Formula	Symmetry	System	Functional	Remark	Result
the transition state of the gas-phase ligand exchange Ru(CH3)Cp(CO)2 + GeH4 → RuHCp(CO)2 + GeH3CH3	-	singlet path, step 1 of 2	ωB97X-D3(BJ)	-	magnitude of the imaginary frequency 147 cm-1; Ru-Ge distance (additional bond between the two reactants) 2.49 Å; Ru-Ge Mayer bond order (additional bond between the two reactants) 0.71; total Hirshfeld charge on the first reactant's atoms -0.01 e
Hf1 O2	Pca2_1	C-vacancy pair (C_O–V_O), charge +3, spin 1/2, on the O site with 3 Hf at a mean 2.10 Å and the O site with 4 Hf at a mean 2.18 Å, about C1 symmetry, nucleus: Hf with 7 O at 2.03 to 2.26 Å, 4.72 Å from the atom with the most spin	r²SCAN on HSE06 geometries	the electron may be partly the host's own; the isotropic part lacks core polarization	isotropic ¹⁷⁷Hf hyperfine coupling a 14.6 MHz; axial ¹⁷⁷Hf hyperfine coupling b (A∥ = a + 2b) 0.75 MHz
the gas-phase protolysis SiH(CH3)2(NH2) + NH3 → SiH(CH3)(NH2)2 + CH4	-	-	CCSD(T)//ωB97X-D3(BJ)	the same calculation in ωB97M-V missed its lab check on activation energies	activation enthalpy at 298 K (from separated reactants, singlet path) 187.7 kJ/mol
interstitial carbon near the Si4O5N2/Si(001) heterointerface	-	0.7 Å into the Si from interface 2, bonded to 1 H + 3 Si at charge +2, bonded to 3 Si at charge -2, Fermi level at the VBM of Si, against graphite	HISS	one site in one model; not checked against measurements	formation energy (charge 0) 2.18 eV
layered hexagonal ZnS doped with 16.7 cat% Ca, held flat	-	fully relaxed Zn40Ca8S48 supercell, one special quasi-random structure	DFT (r2SCAN)	not checked against measurements	lattice constant a 4.065 Å; lattice constant c 5.887 Å
a-In–Ga–Zn–O with cation ratio In:Ga:Zn = 1:3:6	-	Zn atom (bonded to 4 O; 2.05 Å from the defect) at an O vacancy with one H 4.0 Å away (charge -1; as H on metal; the missing O was bonded to 2 Ga and 2 Zn; the metals nearest to the vacant site are Ga at 1.3 Å, Zn at 1.8 Å, Zn at 2.0 Å, Zn at 3.1 Å and Ga at 3.6 Å)	HSE06 on r²SCAN geometries	such values missed their lab check; a learned potential made the glass; metals trap two of the electrons, and in HSE06 such forms are almost never as stable as charge +1; includes a lasting rearrangement of the glass; the sign means little, as η is near 1	quadrupole coupling C_Q of ⁶⁷Zn 19.8 MHz
gas-phase dissociative ionization e⁻ + ScH(NEtMe)2 → Sc(NEtMe)2⁺ (rearranged) + H + 2 e⁻	-	-	B2GP-PLYP-D3(BJ)//ωB97X-D3(BJ)	not checked against measurements	thermochemical threshold energy at 0 K 7.88 eV
I* on EtCp-precovered Rh(111) (1.9 EtCp/nm²)	-	supercell area of 1.57 nm²	optB88-vdW//rev-vdW-DF2	the same calculation in rev-vdW-DF2 missed its lab check on clean surfaces	adsorption energy (negative if bound) -3.24 eV
Al1 Rh1	Pm-3m	Fe-for-Rh substitution, Δμ_i ≤ 0 and vacancy E_f ≥ 0 as the only bounds on the rich limits, no limits from other compounds	PBEsol on r²SCAN geometries	not checked against measurements	solution energy (Rh-rich, Fe from bulk Fe) 1.22 eV; solution energy (Al-rich, Fe from bulk Fe) -0.71 eV
wurtzite AlN	P63mc	Sc on Al's site next to Si on Al's site, charge 0, spin 1/2, about C1 symmetry, nucleus: Al with 4 N at 1.87 to 1.90 Å, 5.29 Å from the atom with the most spin	hybrid DFT (HSE06)	the isotropic part lacks core polarization	principal ²⁷Al hyperfine value (smallest in size) 24.6 MHz; principal ²⁷Al hyperfine value (middle in size) 24.6 MHz; principal ²⁷Al hyperfine value (largest in size) 27.2 MHz
bare amorphous InGaZnO4	-	one impact of a neutral 35 eV Ar atom, incident along the normal, aimed at a point 0.1 Å from the middle of the widest gap between the top atoms, on a line that passes 1.13 Å from O 1.8 Å below the top and 1.83 Å from Zn 2.4 Å below the top, slab at 0 K	PBEsol molecular dynamics	not checked against measurements; one trajectory, not a mean; a learned potential made the glass	number of the slab's bonds left broken (between the atoms that remain, after relaxing) 9; number of new bonds in the slab (between the atoms that remain, after relaxing) 12
N1 Nb1	Fm-3m	(110)[001] shear loading, all other σ_ij = 0	DFT (r2SCAN)	in r2SCAN the structure is unstable, or nearly so, even before it's strained	strain normal to the plane (at 15.8% shear strain) 0.7 %; strain normal to the plane (at 17.5% shear strain) 0.7 %; strain normal to the plane (at 21% shear strain) 0.5 %; strain normal to the plane (at 24.5% shear strain) 0.1 %; strain normal to the plane (at 28% shear strain) -0.5 %; strain normal to the plane (at 31.5% shear strain) -1.1 %
tetragonal SrTiO3	I4/mcm	Co on Ti's site, charge -2, spin 3/2, about Ci symmetry, nucleus: Ti with 6 O at 1.82 to 2.05 Å, 3.85 Å from the atom with the most spin, mean of 2 alike	hybrid DFT (HSE06)	hardly checked against measurements for such a metal; some of the distortion may be the host's own	principal ⁴⁷Ti hyperfine value (smallest in size) -0.83 MHz; principal ⁴⁷Ti hyperfine value (middle in size) -0.91 MHz; principal ⁴⁷Ti hyperfine value (largest in size) -1.49 MHz; core-polarization part of the isotropic ⁴⁷Ti hyperfine coupling 0.23 MHz
Ta3N5 in the amorphous state	-	one H2 molecule, guest in the most stable position of one cell, its centre 2.58 Å from the nearest atom of the empty glass, nearest guest–host pair H–N at 2.45 Å	rev-vdW-DF2 on r²SCAN+rVV10 geometries	not checked against measurements; a learned potential made the glass; for the intact gas, which may also react with the glass	solution energy (from the free gas, negative if bound) 0.15 eV
rhombohedral InGaZnO4 (R3m) with Lu substituting for 11.1% of the Ga (1.4×10²¹ dopants per cm³)	-	Ga/Zn layer-ordered crystal, periodic neutral dopants, pristine r2SCAN cell, no SOC	TASK on r²SCAN geometries	not checked against measurements	dopant scattering potential for electrons (rms matrix element times cell volume, between states 0.73 Å⁻¹ apart and 1.51 eV from the band edge) 54 eV Å³
interstitial H near the interface of nitrided SiO2 on Si(110)	-	distance to interface 1 = 0.5 Å, in a-SiO2, CN(N) = 1 at q = +1, CN(Si) = 1 at q = -1	DFT (r2SCAN)	one site in one model; one charge is only metastable; the H stays a proton, with its electrons on the stack's own atoms; the same calculation in HSE06 missed its lab check	transition level above valence band of Si (+1/0) 1.26 eV